Crystal	Case	Method	Decrease in harmonic zero-point energy on replacing hydrogen with deuterium [meV]
wurtzite beryllia	complex of a H interstitial defect and the Be vacancy, charge 0, C1 symmetry, atom: the defect's H, with 1 O as neighbours	r²SCAN	89